DFT results

We ran r2SCAN+rVV10 on the band of the Si-O stretch of OH bonded to Si (mixed with the bend of OH bonded to Si; motion of the slab's own bonds; one mode per cell) at the reacting site before the step Hf-O-H* + Ti(OMe)4 → Hf-O-Ti(OMe)3* + MeOH (earlier: HfCl4 binds at O-H and loses Cl as HCl, then H2O replaces the grafted group's Cl with OH, releasing HCl (three times)) on hydroxylated α-cristobalite SiO2(101) (single silanols, 4.9 OH/nm²) (cell area 1.6 nm²) and found that its mean length of the stretching bonds is 1.614 Å, its Cartesian force constant between the bond's two atoms (along the bond) is 28.0 eV/Å² and its share of the named motion in the band is 48 %.